Computed values

compound, case, method, remark, ⁵⁵Mn isotropic hyperfine coupling constant [MHz], dipolar part T of the ⁵⁵Mn hyperfine interaction (A∥ = a_iso + 2T) [MHz]
diamond cubic elemental silicon, "complex of a Mn interstitial and Au at a substitutional site, charge +1, spin 3/2, about C3v symmetry, nucleus: Mn with 9 Si at 2.51 to 2.77 Å and 1 Au at 2.57 Å, part of the defect and with the most spin", PBEsol on HSE06 geometries, "transition-metal guests' couplings missed their lab check; may be spin-contaminated; sensitive to the k-mesh; the orbital term is left out, and may be large", -23.0, -10.3
wurtzite gallium mononitride, "complex of Mn substituting for Ga and B substituting for Ga, charge 0, spin 2, about C1 symmetry, nucleus: Mn with 4 N at 1.98 to 2.00 Å, part of the defect and with the most spin", PBEsol on HSE06 geometries, "transition-metal guests' couplings missed their lab check; the orbital term is left out, and may be large", -81.6, 15.9
zincblende Si0.5Ge0.5, "Mn substituting for Si, an ordered alloy, charge 0, spin 3/2, about C3v symmetry, nucleus: Mn with 4 Ge at 2.45 to 2.51 Å, part of the defect and with the most spin", r2SCAN on HSE06 geometries, "transition-metal guests' couplings missed their lab check; may be spin-contaminated; sensitive to the k-mesh; the orbital term is left out, and may be large", 22.9, 13.0